DFT results

According to r2SCAN, an O atom (bonded to 2 In and 2 Zn; 3.76 Å from the defect) at interstitial H (charge +1; as a hydroxyl; nearest metals In at 2.6 Å, In at 2.6 Å, Ga at 2.8 Å, Zn at 3.4 Å and In at 3.5 Å) in low-density a-InGaZnO4 (ρ = 4.75 g/cm³) (remark: not checked against measurements; a learned potential made the glass; without the cell's charged background, about 0.2 eV higher per unit of positive charge; with the core hole its sign may differ) has an initial-state O 1s core-level shift (CLS) from the mean O binding energy in the defect-free film of -0.01 eV and an initial-state O 1s core-level shift (CLS) from the same atom's binding energy in the pristine structure of -0.11 eV.
According to transition-state theory on rev-vdW-DF2//r2SCAN+rVV10, the reaction [C4H12NSi]* + Ru(cymene)(chd) → [C4H12NSi]Ru(cymene)* + chd (Ru(cymene)(chd) = (1,3-cyclohexadiene)(p-cymene)ruthenium) at a full inhibitor layer of bis(dimethylamino)dimethylsilane (bound by SiMe2(NMe2)2 + H* → SiC4H12N* + C2H7N; 2.1 per nm²) on amorphous SiO2 with 4.1 OH per nm² (1.45 nm² cell, gas at 10 Pa) (remark: not checked against measurements; no saddle was found; one patch of a glass that a learned potential made; the products lie above the transition state; the slab has a lower form; with estimated vibrations) has a log10 of the reactive sticking probability at 250 °C of -28.5.